Simulation summary

ordered In0.125Al0.875P0.25As0.75 [#6] was studied in hybrid DFT (HSE06), where its cell volume per atom equals 22.9 Å³/atom.

Within DFT (PBEsol), CoIn3 [#136] ((100) plane strained biaxially by +1.6%, remaining dimensions unchanged) is found to have a DOS within ~0.4 eV of EF of 0.466 states/eV per atom, a total energy per atom referenced to zero strain of 5.984 meV atom⁻¹ and a mean in-plane stress (negative in compression) of 2.880 GPa.

Zr6GaP2 [P-62m] was studied in SevenNet-0 (machine-learned potential), where its lowest optical-branch frequency at the BZ center (negative for an imaginary mode) equals 79.62 cm⁻¹.

P3Cl14Br [#87] (uniaxially strained by -2% along [110]) was studied in hybrid DFT (HSE06), where its calculated smallest direct gap equals 2.893 eV.

ordered HgS0.25Te0.75 [#215] (-1.5% biaxial strain parallel to (001)) was studied in Stillinger-Weber (force field), where its cell volume per atom equals 31.0 Å³/atom.

Within DFT (PBEsol), Fe3InSn2 [P6/mmm] (at 4 GPa) is found to have a total magnetic moment per atom of 0.00 μB per atom.

Ti3MoCo2Si3 [Amm2] was studied in DFT (r2SCAN), where its longest Co bond length in the first coordination shell equals 2.399 Å.

ordered Mg0.5Zn0.5S0.875Se0.125 [#156] ((10-10) plane strained biaxially by +3%, remaining dimensions unchanged) was studied in DD-RSH-CAM, where its calculated VBM–CBM gap equals 3.38 eV.